Computed values

1. As1 Ga4 In6 P6 Sb3 (space group Pm): DFT-PBE ΔH$_{mix}$ relative to In$_3$Ga$_2$P$_3$As$_2$ (Cm) and In$_3$Ga$_2$P$_3$Sb$_2$ (Cm) -1.577 meV per atom